Calculated properties

compound & functional & remark & result \\
\hline
gas-phase reaction WCl5(NHMe) → WCl5 + NHMe & r²SCAN-D4//PBE0-D3(BJ) & not checked against measurements; spin-orbit coupling is treated only roughly & bond dissociation enthalpy, ΔH_298 221.5 kJ mol⁻¹ \\
gas-phase reaction GaF3(NH2Me) → GaF3 + MeNH2 & r²SCAN-D4//PBE0-D3(BJ) & this method missed its lab check & bond dissociation enthalpy, ΔH_298 170.6 kJ mol⁻¹ \\
the gas-phase reaction SiMe4 → SiMe3 + Me & CCSD(T)//PBE0-D3(BJ) & - & bond dissociation enthalpy, ΔH_298 384.4 kJ mol⁻¹ \\
gas-phase reaction SiH3(NiPr2) → SiH2(NiPr2) + H & PBE0-D3(BJ) & - & bond dissociation enthalpy, ΔH_298 350.3 kJ mol⁻¹; molar reaction entropy Δ_rS_m at 298 K and 1 bar 114 J/(mol K) \\